According to r2SCAN ΔSCF on r2SCAN+rVV10 geometries, an N atom (in C4H11N2Sb; bonded to 2 C and Sb) of the adsorbed product of the step O-Sb(NMe2)2* + H → O-Sb(NMe2)(NMeCH2)* + H2 (earlier: Sb(NMe2)3 binds at O-H and loses NMe2 as HNMe2) on α-cristobalite SiO2 (101) with silanol number αOH = 4.9 nm⁻² (single silanols) (coverage = 0.61/nm2) (remark: its lab check passed, but had no case like this; the product may have lower forms; less sure, as electrons probably drifted into a level that the hole pulls down) has a N 1s core-level binding energy (CLBE, from the surface's pre-adsorption vacuum level, aligned to one measured peak) of 404.54 eV.
According to DD-r2SCAN + one-dimensional multiphonon theory with HSE06 coupling, a H interstitial adjacent to interstitial O (H_i–O_i) in monoclinic hafnium(IV) oxide (net spin moment: 1 μB for charge -2, 0 μB for charge -3, metastable defect configuration for charge -2) (remark: one charge is never the lowest (negative U); the pair isn't bound at some charges; such values missed their lab check badly, and real capture can be far faster) has a σn (direct multiphonon, 300 K, q = -2) of 2.2e-20 cm².